{"formula": "Mg4ZrAg5", "sg": "P4/mmm", "case": "(101) surface, 12.4 Å film", "xc": "r2SCAN+SOC", "remark": "doubtful: it includes the strain energy of another functional's geometry", "surface energy per unit area [J/m2]": 1.2}
{"formula": "Y6RuIn2", "sg": "P-62m", "case": "neutral In-on-Ru antisite, 54-atom cell, from the pure elements", "xc": "DFT (PBEsol)", "formation energy E_f [eV]": 0.2}
{"formula": "K3InBr4", "sg": "I4/mmm", "xc": "MACE-MPA-0 (machine-learned potential)", "bulk modulus [GPa]": 15}
{"formula": "TaIr2Co", "sg": "Ama2", "xc": "r2SCAN+rVV10", "theoretical electronic band gap [eV]": 0.0}
{"formula": "RbNaCdTe2", "sg": "Cccm", "xc": "mTASK", "reciprocal of the direction-averaged inverse hole effective mass [m0]": 0.613}
{"formula": "TiNi2Te3", "sg": "P21/m", "case": "neutral Ti-on-Ni antisite (8-fold site), 24-atom cell, from the pure elements", "xc": "r2SCAN+rVV10", "formation energy E_f [eV]": -1.1}
{"formula": "Hf4Sb2AsP", "sg": "P-3m1", "xc": "DFT (PBEsol)", "bulk modulus [GPa]": 127}
{"formula": "Bi2InS4I(010) slab", "sg": "C2/m", "case": "t_film = 7.9 Å", "xc": "HSE06 hybrid DFT", "average nearest-neighbor distance ⟨dNN⟩ [Å]": 2.574, "extent of the slab's atomic coordinates along the surface normal [Å]": 7.110, "closest atom–atom distance [Å]": 2.417}